amorphous HfO<sub>2</sub> with 6.7 OH/nm², reaction O-H* + MoCl5 → O-MoCl4* + HCl at a full inhibitor layer of bis(dimethylamino)dimethylsilane (bound by SiMe2(NMe2)2 + H* → SiC4H12N* + C2H7N; 1.7 per nm²), less one molecule per cell,, slab cell with a surface area of 1.19 nm²; r²SCAN+rVV10 (remark: an unconfirmed saddle; one patch of a glass that a learned potential made); Bader net atomic charge of the reacting Cl at the saddle point: -0.60 e